First-principles data

## amorphous SiO2 with 4.1 F per nm², etch step (*O)SiF3 + Cl(g) → *O• + SiClF3(g) (Cl• breaking the last Si-O back bond, from the Si side; once the site has reacted with 2 HF), at a site where one Si atom starts bonded to F at 1.56, F at 1.57, F at 1.57, O at 1.60 Å, 1.45 nm² cell
transition-state theory on HSE06-D3(BJ)//r²SCAN+rVV10 results
remark: this method missed its lab check on barriers; one patch of a glass that a learned potential made; one site of one small amorphous model; semilocal DFT tends to lower or remove radicals' barriers; the products lie above the transition state; the surface is metastable, as it has a lower form; without the halogen atom's spin-orbit coupling
log10 of the rate of crossing the barrier in s⁻¹ (from the gas at 1 Torr, per free site, 25 °C): -18.5
log10 of the rate of crossing the barrier in s⁻¹ (from the gas at 1 Torr, per free site, 250 °C): -8.9
log10 of the rate of crossing the barrier in s⁻¹ (from the gas at 1 Torr, per free site, 600 °C): -3.7

## the reaction Ru(CO)4* → Ru(CO)3* + CO* on Al-terminated RuAl(100) precovered with 7.4 CO per nm², 1.07 nm² cell
RPBE//rev-vdW-DF2 results
energy of the transition state relative to the gas-phase reactant: -0.03 eV
energy of the transition state less that on the clean surface, both relative to the gas: 1.91 eV

## the reaction SiH3CH3* → CH3* + SiH3* on Si-terminated C54-TiSi2(111) precovered with 8.8 Br per nm², 1.36 nm² cell
harmonic transition-state theory on RPBE//rev-vdW-DF2 results
remark: the surface itself rearranges; an adsorbed state may be short-lived; the layer has a lower arrangement that the search missed; the search may have missed a lower arrangement of the layer; may include a further rebuilding of the surface; the layer is metastable; only an estimate, as no saddle converged; the reactant is unbound in this method, so this means little
log10 of the forward rate constant in s⁻¹ (200 °C): -25.1
log10 of the forward rate constant in s⁻¹ (300 °C): -19.1
log10 of the forward rate constant in s⁻¹ (400 °C): -14.9

## dissociation of adsorbed HCOOH into adsorbed CHOH and O on Ru(10-15) with 1.8 preadsorbed ethylbenzene molecules per nm², 1.69 nm² cell, PhEt: ethylbenzene
rev-vdW-DF2 results
remark: this method missed its lab check on clean surfaces' barriers; an adsorbed state may be short-lived
activation barrier from the adsorbed reactant: 0.75 eV

## Ti5Si3 (space group P63/mcm), C trapped at a vacancy of Ti, the lowest of the inequivalent Ti sites, C next to 5 Ti, including the vacancy's formation, C taken from diamond, removed Ti referred to the pure element
r²SCAN+rVV10 on rescaled r²SCAN geometries results
remark: not checked against measurements; a site further from the vacancy may bind it more
solution energy (without zero-point energy): 2.44 eV

## hafnon (hafnium(IV) silicate), Y dopant on a Hf site adjacent to a B dopant on a Si site, charge -1, spin 1/2, about Cs symmetry, nucleus: O with 1 B at 1.49 Å and 2 Hf at 2.21 to 2.45 Å, 2.04 Å from the atom with the most spin
r²SCAN on HSE06 geometries results
remark: in a test radical the isotropic part was over 25% off the all-electron value
isotropic ¹⁷O hyperfine coupling a: -86.6 MHz
axial ¹⁷O hyperfine coupling b (A∥ = a + 2b): -75.4 MHz

## α-AlF3(01-12) at its sixfold site, reaction Al* + 3 F* + 3 NH3(g) → Al vacancy + Al(NH2)3(g) + 3 HF(g) at a top Al atom (originally bonded to 6 F), 1.92 nm² cell
ωB97M-V//r²SCAN+rVV10 results
remark: r2SCAN+rVV10 missed its lab check on which materials etch
overall reaction energy per atom removed: 8.46 eV

## In$_2$O$_3$ (amorphous), O atom (bonded to 4 In; 2.46 Å from the defect) at interstitial H (charge -1; as H on metal; nearest metals In at 1.9 Å, In at 2.0 Å, In at 2.9 Å, In at 3.3 Å and In at 3.4 Å)
LAK on r²SCAN geometries results
remark: such values missed their lab check; a learned potential made the glass; the structure isn't a minimum in HSE06; usually not the lowest form at this charge
quadrupole coupling C_Q of ¹⁷O: 1.77 MHz

## the reaction Si2H6* + Br* → SiH3SiH2* + HBr* on Si-terminated TaSi2(10-12) precovered with 7.9 Br per nm², 1.53 nm² cell
rev-vdW-DF2 results
remark: this method missed its lab check on clean surfaces' barriers; the surface itself rearranges; an adsorbed state may be short-lived; the layer has a lower arrangement that the search missed; the barrier may be too high, as the path starts above the reactants' lowest state; the layer rearranges into a higher form than its reference, and a lower one may exist; may include a further rebuilding of the surface
reverse activation barrier from the separately adsorbed products: 1.09 eV

## NbSi2 (space group P6222), free-standing 1.13 nm thick (10-11) film, 29 atomic layers, both faces Si-terminated and cut 0.67 Å above the next Si layer, 300 K, current along [11-2-3]
PBEsol on rescaled r²SCAN geometries results
remark: not checked against measurements; partly reconstructed from the ideal cut
ballistic conductance per width: 3.67 G₀/nm
ballistic conductance per cross-sectional area: 0.252 ×10¹⁵ S/m²
ratio to the bulk's ballistic conductance per area: 0.668
ratio to the bulk's conductivity (at the same constant relaxation time): 0.322

## Al$_2$O$_3$ film on the Al$_{0.25}$Ga$_{0.75}$N(0001) substrate, O atom (bonded to 3 Al at 1.78 to 2.05 Å; 2.3 Å from the defect's centre; 3.4 Å into the amorphous Al2O3 from the interface at the Ga face (0001) of Al0.25Ga0.75N) at an O vacancy (charge 0; 2.7 Å into the amorphous Al2O3 from the interface at the Ga face (0001) of Al0.25Ga0.75N) in a stack
PBEsol ΔSCF on HSE06 geometries results
remark: atoms' shifts narrowly missed their lab check; one small model of the interface; the glass has partly ordered; atoms move off their sites
core-level O 1s binding-energy shift (relative to the mean line inside the amorphous Al2O3 without the defect): -0.49 eV
initial-state part of the O 1s shift (relative to the mean line inside the amorphous Al2O3 without the defect): -0.26 eV
final-state (screening) part of the O 1s shift (relative to the mean line inside the amorphous Al2O3 without the defect): -0.23 eV

## ScN (space group Fm-3m), in shear on (110) along [1-10], other stresses relaxed
GGA-PBEsol results
remark: past the first instability in r2SCAN
true shear stress (at 28% shear strain): 23.8 GPa
true shear stress (at 31.5% shear strain): 23.2 GPa

## NiCl$_2$···PH$_3$ precursor complex on the gas-phase protolysis pathway to Ni(PH$_2$)Cl + HCl, on the triplet surface
ωB97X-D3(BJ) results
H-Cl distance (bond that the reaction forms): 3.63 Å
H-Cl Mayer bond order (bond that the reaction forms): 0.00

## initially bare rutile SnO2(110), after replacing 0.8 O per nm² by 2 Br each, reaction O(surface) + Br2(g) → 2 Br(surface) + 1/2 O2(g), 1.29 nm² cell
rev-vdW-DF2//r²SCAN+rVV10 results
remark: not checked against measurements; sensitive to the slab's thickness
mean reaction energy (from zero up to this coverage): -0.68 eV

## non-crystalline In-Zn oxide of metal composition In:Zn = 1:5, O atom (neighbours Zn at 1.89 Å (which has 3 O), Zn at 1.98 Å (4 O), Zn at 2.13 Å (4 O), Zn at 2.15 Å (4 O); 1.61 Å from the defect) at an O vacancy (charge +2; the missing O was bonded to 4 Zn; nearest metals Zn at 1.9 Å, Zn at 1.9 Å, Zn at 2.1 Å, Zn at 2.3 Å and Zn at 3.4 Å)
r²SCAN with a full core hole results
remark: such values missed their lab check; a learned potential made the glass; includes a lasting rearrangement of the glass
shift of the onset of the O K-edge absorption (relative to the same atom without the defect): 0.15 eV
shift of the centroid of the O K-edge absorption (relative to the same atom without the defect): -0.25 eV

## amorphous mixed oxide of indium, gallium and zinc in the atomic proportions 1:1:4, Zn atom (bonded to 4 O; 3.19 Å from the defect) at an O vacancy with one H 2.9 Å away (charge -1; as H on metal; the missing O was bonded to 4 Zn; the metals nearest to the vacant site are Zn at 1.1 Å, Zn at 1.6 Å, Zn at 2.2 Å, Zn at 3.2 Å and Zn at 3.3 Å)
r2SCAN meta-GGA results
remark: such values missed their lab check; a learned potential made the glass; metals trap two of the electrons, and in HSE06 such forms are almost never as stable as charge +1; includes a lasting rearrangement of the glass
quadrupole coupling C_Q of ⁶⁷Zn: 21.3 MHz
field-gradient asymmetry η: 0.72

## amorphous mixed oxide of indium, gallium and zinc in the atomic proportions 1:4:1, O atom (bonded to 3 Ga; 3.39 Å from the defect) at interstitial H (charge -1; as a hydroxyl; nearest metals Ga at 2.4 Å, Zn at 2.4 Å, Ga at 2.5 Å, Ga at 2.5 Å and In at 2.8 Å)
HSE06 on r²SCAN geometries results
remark: such values missed their lab check; a learned potential made the glass; metals trap two of the electrons, and in HSE06 such forms are almost never as stable as charge +1
quadrupole coupling C_Q of ¹⁷O: 5.28 MHz

## outward diffusion of C at the Al-terminated Al3Ti(110) surface, 1.4 C atoms/nm², from its most stable site up to 2.15 Å deep to that on the surface
r²SCAN+rVV10 on rescaled rev-vdW-DF2 geometries results
remark: not checked against measurements
overall barrier (without zero-point energy): 1.66 eV

## orthorhombic dinickel silicide (space group Pnma), interstitial B atom, preferred site, B from B$_2$H$_6$ with H$_2$ evolution
PBEsol on rescaled r²SCAN geometries results
remark: not checked against measurements
solution energy (without zero-point energy): 2.12 eV
solution energy (with zero-point energy from r2SCAN): 1.80 eV

## β-gallium sesquioxide, Hg dopant on a Ga site, charge 0, spin 1/2, on the Ga site with 6 O at a mean 2.00 Å, about C1 symmetry, nucleus: O with 2 Ga at 1.84 to 1.95 Å and 1 Hg at 2.14 Å, 2.14 Å from the atom with the most spin
HSE06 hybrid DFT results
isotropic ¹⁷O hyperfine coupling a: -42.8 MHz
axial ¹⁷O hyperfine coupling b (A∥ = a + 2b): -39.3 MHz
quadrupole coupling eQVzz/h of ¹⁷O: 6.87 MHz
field-gradient asymmetry η: 0.54
net spin on the atom (in its Voronoi cell): 0.233 electrons
net s spin on the atom (in its PAW sphere): 0.007 electrons

## reaction Zr(CH3O)(MeCp)(CH3)* → Zr(CH3O)(MeCp)* + CH3* on Si-terminated ZrSi2(021) (axes c < a < b)
optB88-vdW//rev-vdW-DF2 results
remark: this method puts whole depositions too far uphill
reaction energy (each species adsorbed separately): -1.00 eV

## amorphous mixed oxide of indium, gallium and zinc in the atomic proportions 1:2:1, Ga atom (bonded to 4 O; 3.66 Å from the defect) at an O vacancy holding one H (charge +1; as H on metal; the missing O was bonded to 2 Ga and 1 Zn; nearest metals Ga at 1.6 Å, Zn at 2.6 Å, Ga at 2.7 Å, Ga at 2.9 Å and Ga at 3.1 Å)
LAK on r²SCAN geometries results
remark: such values missed their lab check; a learned potential made the glass
quadrupole coupling C_Q of ⁷¹Ga: -20.9 MHz

## CH$_2$CHCCH on the (100) surface of iridium
rev-vdW-DF2 results
zero-point energy change on adsorption: 0.05 eV
net Bader charge on the adsorbate: -0.43 e
work function change on adsorption (one adsorbate per 1.19 nm²): -0.61 eV
highest harmonic wavenumber of the adsorbate: 3018 cm-1

## bare Co(0001), ordered monolayer of the phosphonic acid C12H24F3O3P (R-PO(OH)2 → RPO3H* + ½ H2, R = 12,12,12-trifluorododecyl), 3.81 molecules per nm², 1 per cell
rev-vdW-DF2 results
remark: this kind of calculation missed its lab check
monolayer thickness (from the uncoated surface's top atom to the molecules', not counting H): 13.8 Å